crystal  symmetry  system  functional  electronic DOS in a window of about ±0.4 eV centered on the Fermi energy [states/eV per atom]
monoclinic Sn3Ge4Si5  Cm  neutral Va_{Si} center (next to 1 Ge and 3 Sn), 24-atom cell  HSE  0.153